Ruddlesden-Popper Ba2ZrO4
functional: G₀W₀@r2SCAN, before the exciton
calculated Eg (G0W0, no excitonic correction): 5.20 eV

Ga18O19(AsO4)5(NO3) (P1)
functional: r2SCANh
calculated band gap in the presence of spin-orbit coupling: 3.81 eV
density: 5.22 g/cm^3
E_hull (compound itself excluded from the hull): 37 meV per atom

K2Cu2ThSe4 (C2/m)
functional: DFT (r2SCAN)
ΔEf: -1.31 eV per atom

CaSi2B2O8 (P-1), (1-10) surface
functional: DFT (r2SCAN)
EA (semi-local DFT): -0.34 eV
VBM depth below vacuum (semi-local functional): 6.40 eV

Cs12Pb11ZnBr24Cl12 (P1)
functional: HSEsol
calculated energy band gap: 3.78 eV

Na2AuSb (Cmcm)
functional: r2SCAN+rVV10
calculated minimum vertical gap between the valence and conduction bands: 0.57 eV

Rb2MnF8 (001) (Pnma)
functional: HSE06, as a correction to r2SCAN+rVV10
remark: the crystal distorts in a learned potential
E_vac − E_VBM (HSE06): 9.50 eV
EA (HSE06, most stable surface): 7.40 eV

Cd3ZnSe4 (P-43m), neutral V_Se center
functional: r2SCAN+rVV10
M_tot(with vacancy) − M_tot(pristine): 0.00 μB

CrB-type YGe, dilute Ga dopant
functional: DFT (r2SCAN)
solution energy of Ga: -0.54 eV
enthalpy of solution of Ga at saturation: 0.01 eV
Ga impurity relaxation volume Ω_rel: 1.8 Å^3

MgZn4Se5 (I-4)
functional: DFT (r2SCAN)
G: 27 GPa
Young's modulus E: 70 GPa

NbTeS (R3m)
functional: r2SCAN+rVV10
density: 6.00 g/cm^3
E_hull (compound itself excluded from the hull): 79 meV per atom
energy of cohesion: 4.99 eV per atom
density of states at the Fermi level: 0.50 per eV per atom

Nb7Ga (Im-3m)
functional: DFT (r2SCAN)
density: 8.47 g/cm^3
E_hull (compound itself excluded from the hull): 37 meV per atom
energy of cohesion: 6.09 eV per atom
density of states at the Fermi level: 1.02 per eV per atom

La5C2I9 (P-1)
functional: the study of doping limits (r2SCAN+rVV10, against HSE06's band edges)
EC − EF at the n-type doping limit: -0.34 eV

Ca6N2Te3 (R-3c)
functional: r2SCAN+rVV10
G: 35 GPa
Young's modulus E: 86 GPa

Ca3SbN (Pm-3m)
functional: DFT (r2SCAN)
ΔEf: -1.30 eV per atom

In5P3Te3 (Cm), (100) surface
functional: r2SCAN+rVV10
E_surf: 0.58 J m-2

Ru4AlGe3 (12-32) (R3)
functional: DFT (r2SCAN)
E_surf: 2.19 J m-2

CaSiP2 (P41212), gap: HSE06, wavelength: 589, thickness: 500
functional: r2SCAN with independent particles and HSE06's gap
spread in the absorption edge across light polarizations: 0.11 eV
α(589 nm): 0.26 per μm
theoretical maximum solar cell efficiency for a film 500 nm thick: 13.2 %
ion-clamped dielectric constant within the independent-particle approximation (IPA): 8.53

Cd4SeS3 (P-43m)
functional: DD-r2SCANH with spin-orbit coupling
lowest direct band-to-band transition energy minus band gap in DD-r2SCANH: 0.00 eV

GaAl3O6 (P-1), Ga_i center
functional: the study of a defect (r2SCAN, against HSE06's band edges)
ΔEf of the defect at midgap under optimal growth conditions for its formation: 4.62 eV
midgap interstitial formation energy E_form relative to the elemental phase: 4.44 eV

TaAs (I41md)
functional: DFT (r2SCAN)
density: 12.25 g/cm^3
E_hull (compound itself excluded from the hull): -54 meV per atom
energy of cohesion: 6.05 eV per atom
density of states at the Fermi level: 0.05 per eV per atom

InGaTe3 (010) (Cc)
functional: the study of adsorption in HSE06+D4 (starting from r2SCAN+rVV10's structures)
energy of adsorption of NH3 from the D4-corrected HSE06 hybrid functional: -1.28 eV

MgCd2Te3 (Cc)
functional: r2SCAN+rVV10
donor level depth EC − ED (hydrogenic model): 23.6 meV
effective donor Bohr radius aD: 33.3 Å
static relative permittivity εr screening a point charge: 9.2

Cr3Ni7 (C2/m), (40-1) surface
functional: DFT (r2SCAN)
E_surf: 2.58 J m-2

W3Cr5 (001) (Amm2)
functional: DFT (r2SCAN)
E_surf: 3.00 J m-2

Mn5Cd2Si (001) (I4/mmm)
functional: RPBE
hydrogen adsorption energy calculated with the RPBE functional: -0.41 eV
nitrogen adsorption energy calculated with the RPBE functional: -1.70 eV
ΔE_H* − ΔE_N* (RPBE): 1.283 eV

Ti4GaC2 (130) (Cmcm)
functional: DFT (r2SCAN)
remark: on (130), with the saddle 0.64 eV below the gas
energy barrier for dissociating gaseous NH3 on the surface (r²SCAN): 0.00 eV

DyFe6Ge6 (010) (Cmcm)
functional: DFT (r2SCAN)
molecular H2O adsorption energy (DFT, r2SCAN): -0.94 eV

CdIBr (R3m), (01-15) surface
functional: r2SCAN+rVV10
E_surf: 0.24 J m-2

SrPd4Al8 (I4/mmm)
functional: r2SCAN+rVV10
calculated energy band gap: 0.00 eV

Ta2Nb3 (I4/mmm)
functional: DFT (r2SCAN)
atomic volume: 18.0 Å3/atom

Zr3Al3C5 (P63/mmc)
functional: DFT (r2SCAN)
crystal elongation from the Wulff construction: 1
flatness of the Wulff construction: 1.12
fractional area of the dominant set of symmetry-equivalent faces on the Wulff polyhedron: 54 %
weighted surface energy of the Wulff shape: 2.101 J m-2
E_f of a 5 nm nanoparticle: -0.470 eV per atom